First-principles data

HSE predicts that a neutral Hf vacancy (site 1 of 4) in Hf7ZrN8 in P-1 (32-atom cell) has a density of states within about 0.4 eV of the Fermi level of 0.216 states/eV per atom.

LDA predicts that the (110) surface of rock-salt PbTe in Fm-3m (9.1 Å film) has a computed smallest direct gap of 0.940 eV. When bulk PbTe (rocksalt, Fm-3m) is measured, the smallest direct gap is 0.32 eV (300 K).

r²SCAN+D3(BJ) predicts that a tantalum-on-titanium substitution (TaTi) in TiWPt2Si4 (titanium tungsten platinum silicide) in P4/mmm, tetragonal (substituted fraction x = 1/4) has a density of states within about 0.4 eV of the Fermi level of 0.435 states/eV per atom.

LDA predicts that the (110) surface of TaPd in P4/mmm (3.9 Å film) has a computed band gap of 0.0 eV.

HSE predicts that a (010)-oriented surface of Sr-Ni-Ag compound Sr3NiAg in C2/m, monoclinic (film thickness 8.2 Å) (remark: doubtful: the cells may differ in a second way, such as a distortion that only some of them made, so their differences needn't come from the stated change) has a work function of 2.4 eV.

PET-MAD-S 1.6 (machine-learned potential) predicts that the Sc-Zn-Ga compound Sc3Zn2Ga in P-3m1, trigonal (remark: without LO-TO splitting) has a top optical phonon of 224 cm-1.

GGA-PBEsol gives the Mn-Ni-Ga compound MnNi3Ga2 in P-3m1, trigonal a lowest optical phonon at the zone centre (negative if imaginary) of 97.44 cm⁻¹.

r²SCAN gives the (100) surface of Sc2FeAl4Ge2 in I4/mmm (4.0 Å film) a density of states within about 0.2 eV of the Fermi level of 0.345 states/eV per atom, a spin polarisation near the Fermi level of 8.15 % and a largest spin moment on one atom of 2.342 μB.